Computed values

| Formula | Space group | System | Functional | Remark | Result |
|---|---|---|---|---|---|
| VFe4Al3 | P4/mmm, #123 | neutral vacant iron site (Va_Fe) (8-fold site), 32-atom host supercell, chemical potentials taken from the elemental phases | PBEsol | - | ΔEf 1.03 eV |
| MgCd4HgTe6 | Cm, #8 | neutral vacant cadmium site (VCd) (site 3 of 4), 36-atom host supercell, chemical potentials taken from the elemental phases | vdW-DF | doubtful: it includes the strain energy of another functional's geometry | ΔEf 1.94 eV |
| Mg3Rh2NiIn3 | P-62m, #189 | (10-10) slab, film thickness 19.6 Å | r²SCAN | - | E_surf 1.33 J m-2 |
| Hf2Ta2WC5 | R-3m, #166 | vanadium dopant on a tungsten site, 1 out of 4 | r²SCAN | - | substitution energy E_sub -1.53 eV |
| ZrPd6Au2 | C2/m | (100) surface, 4.2 Å film | PBEsol | - | average DOS within approximately ±0.2 eV of the Fermi level 1.091 states/eV per atom |
| Mg3Sc4Cu | P4/mmm, #123 | (110) slab, film thickness 9.2 Å | r2SCAN+D3(BJ) | - | work function φ 3.52 eV |
| ordered Ta1.5Nb0.5Mo | P4/mmm, #123 | neutral antisite niobium on the tantalum sublattice (NbTa) (14-fold site), 24-atom host supercell, chemical potentials taken from the elemental phases | PBEsol | - | ΔEf 0.05 eV |
| calcium nitride fluoride | Fd-3m, #227 | - | PBEsol+D3(BJ) | doubtful: it includes the strain energy of another functional's geometry | formation enthalpy -2.43 eV/atom |
| Ca2AgIn | Fm-3m, #225 | - | MACE-MPA-0 (machine-learned potential) | - | polycrystalline shear modulus in the Voigt-Reuss-Hill approximation 16.16 GPa; VRH Young's modulus 41.30 GPa; elastic constant C11 42.72 GPa; elastic constant C12 25.03 GPa; elastic constant C44 24.18 GPa; ν (Hill average) 0.277 |
| AgIn5Sb | I4mm, #107 | - | HSE12s | - | calculated Eg 0.00 eV |
| Zr5Se4 | I4/m, #87 | - | PET-OMat-S (machine-learned potential) | - | formation enthalpy -1.16 eV/atom |
| Mg2Rh3Ge2 | R-3m, #166 | (10-11) slab, film thickness 7.2 Å | HSE06 | - | work function φ 4.27 eV |
| YPd6Cu6 | C2/m, #12 | indium dopant on a palladium site (InPd) (site 3 of 3), 1 out of 12 | r²SCAN | - | substitution energy E_sub -0.19 eV |
| TaNb2WS8 | Imm2, #44 | neutral vacant sulfur site (VS) (site 3 of 4), 24-atom host supercell, chemical potentials taken from the elemental phases | HSE06+D3(BJ) | doubtful: it includes the strain energy of another functional's geometry | ΔEf 2.81 eV |
| NaHf2N3 | P-3m1 | O substituting for N (3-fold site), 3.7% O | r²SCAN | - | unit-cell parameter a 3.235 Å; lattice constant c 8.302 Å; mean dopant–neighbour distance over the 3 closest atoms 2.180 Å; volume change per atom -0.376 % |
| LiTbSe2 | R-3m, #166 | (10-10) slab, film thickness 4.7 Å | PBEsol | - | average nearest-neighbor distance 2.566 Å; film thickness t from the outermost nuclear positions 7.691 Å; smallest interatomic separation 2.461 Å |